Simulation summary

palladium aluminum germanide (Pd8AlGe2) in No. 71 by DFT (r2SCAN) => size of the Ge NMR quadrupolar coupling C_Q 15.7 MHz, highest-frequency Ge NQR line 2.60 MHz
La-Ni-Ga compound La2NiGa in No. 11 by DFT (r2SCAN) => size of the Ga NMR quadrupolar coupling C_Q 22.4 MHz, highest-frequency Ga NQR line 11.4 MHz